Simulation summary

Task: estimate the r2SCAN+rVV10 result for a-Si-B-Zr-O (cation ratio Si:B:Zr = 74:21:5) (remark: a learned potential made the glass; the cells have voids).
Answer: longitudinal sound velocity 5.40 km/s and transverse sound speed c_T 3.08 km/s

Q: What does r2SCAN+rVV10 give for amorphous Si84B10Ba6 oxynitride with 68% N (remark: a learned potential made the glass)?
A: The longitudinal sound velocity is 7.85 km/s and the transverse sound speed c_T is 4.52 km/s.